First-principles data

Formula	Symmetry	System	Method	Remark	Result
Ga2TeSe4	C2/m	-	rVV10	-	mh* (harmonic average over directions) 0.461 m₀
scandium tantalate	P2_1	+3% shear, axes [100] and [010]	LDA	doubtful	mh* (harmonic average over directions) 3.375 m₀
CaGeCl4	C2/m	-	LDA	-	mh* (harmonic average over directions) 1.139 m₀
InAuGeSe2S2	C2	-1.6% uniaxial strain parallel to [100]	r²SCAN	-	mh* (harmonic average over directions) 0.307 m₀; elastic strain energy 1.890 meV per atom; tension-positive uniaxial stress -1.483 GPa